Computed values

When holes in AgHgSbSe2 (P21/m) is calculated with r2SCAN+SOC (remark: The undoped crystal's own electrons and holes change the coefficient by 10 μV/K or more up to 10¹⁸ per cm³ at 300 K, up to 10¹⁹ at 600 K and up to 10²⁰ at 900 K, and the second set's often at heavier doping and lower temperature too. Those values, of which some even have their sign reversed, hang on the gap, and on giving electrons and holes the same relaxation time. r2SCAN usually makes a gap too narrow. HSE06 gives these bands a gap of 0.33 eV), the Seebeck coefficient S at T = 900 K and doping concentration 1e+18 cm⁻³ is -69 μV K⁻¹, the Seebeck coefficient S at T = 900 K and doping concentration 1e+19 cm⁻³ is -33 μV K⁻¹, the Seebeck coefficient S at T = 900 K and doping concentration 1e+20 cm⁻³ is 171 μV K⁻¹ and the Seebeck coefficient S at T = 900 K and doping concentration 1e+21 cm⁻³ is 125 μV K⁻¹.